At the r2SCAN+U level, orthorhombic MoZnRbF₆ in Imma shows an E_form of -2.8 eV atom⁻¹.

According to r2SCAN+rVV10, triclinic C₆H₉NO₇S in P1̄ has an E_form of -0.5 eV atom⁻¹.

At the r2SCAN level, tetragonal PtLaSr in P4/mmm shows an E_form of -0.8 eV atom⁻¹.

According to r2SCAN+rVV10, monoclinic ZrLiCl₄ in P2/m has an E_form of -2.1 eV atom⁻¹.

At the r2SCAN level, orthorhombic Ru₅CrV₆ in Immm shows an E_form of -0.3 eV atom⁻¹.

According to r2SCAN, Li3AmS3 in R-3 has an E_form of -1.7 eV atom⁻¹.

At the r2SCAN level, orthorhombic Al₅Zn₃Ba₂ in Ibam shows an E_form of -0.3 eV atom⁻¹.

According to r2SCAN, SrCaSi4 in I-4m2 has an E_form of -0.4 eV atom⁻¹.

At the r2SCAN level, tetragonal Ga₈InFr₃ in I4̄m2 shows an E_form of -0.2 eV atom⁻¹.

At the r2SCAN level, MgZr3Cu4 in I4/mmm shows an E_form of -0.1 eV atom⁻¹.

According to r2SCAN, tetragonal Al₄Ga₃Ca in P4/mmm has an E_form of -0.2 eV atom⁻¹.

According to r2SCAN+rVV10, rhombohedral TiHSeCl in R3m has an E_form of -1.2 eV atom⁻¹.

According to r2SCAN, K2Ta2O3F6 in Pnma has an E_form of -3.4 eV atom⁻¹.

At the r2SCAN level, hexagonal Hf₄C₂SbTe in P6̄m2 shows an E_form of -0.9 eV atom⁻¹.

At the r2SCAN level, tetragonal GaNi₇Si₂ in I4/mmm shows an E_form of -0.4 eV atom⁻¹.

At the r2SCAN level, hexagonal Rh₁₂Ca₂Ge₇ in P6̄ shows an E_form of -0.7 eV atom⁻¹.

According to r2SCAN+rVV10, triclinic C₁₂H₁₇ClO₃ in P1̄ has an E_form of -0.3 eV atom⁻¹.

At the r2SCAN level, tetragonal Zr₂MgYN in P4/mmm shows an E_form of -0.8 eV atom⁻¹.

According to r2SCAN, Fe2RhIr9 in P4/mmm has an E_form of -0.1 eV atom⁻¹.

At the r2SCAN level, orthorhombic AlYLaGe in Amm2 shows an E_form of -0.7 eV atom⁻¹.

At the r2SCAN+U level, triclinic Cu₂Ba₂Te₄O₁₁Br₂ in P1̄ shows an E_form of -1.6 eV atom⁻¹.

At the r2SCAN level, monoclinic SrAsO₃ in Cm shows an E_form of -2.2 eV atom⁻¹.

At the r2SCAN level, Ca2Pt4AlSn3 in P-4m2 shows an E_form of -0.8 eV atom⁻¹.

According to r2SCAN, Sr2Pd4Zn3Ga in P-4m2 has an E_form of -0.6 eV atom⁻¹.

At the r2SCAN level, Ni4Pt5Ag in P4/mmm shows an E_form of -0.1 eV atom⁻¹.

According to r2SCAN, hexagonal Rh₂Sr in P6₃/mmc has an E_form of -0.3 eV atom⁻¹.

At the r2SCAN level, cubic ZnCa₃N in Pm3̄m shows an E_form of -0.6 eV atom⁻¹.

At the r2SCAN+U level, tetragonal Zn₂CuF₆ in P4₂/mnm shows an E_form of -2.4 eV atom⁻¹.

At the r2SCAN level, orthorhombic AgPd₁₄Se in Amm2 shows an E_form of 0.0 eV atom⁻¹.

According to r2SCAN+rVV10, monoclinic UHg₂Rb₂Br₆ in C2/m has an E_form of -1.4 eV atom⁻¹.

According to r2SCAN, monoclinic Ir₂Ni₄Co in C2/m has an E_form of 0.0 eV atom⁻¹.

According to r2SCAN, tetragonal Pt₁₂ScY₃ in P4/mmm has an E_form of -1.1 eV atom⁻¹.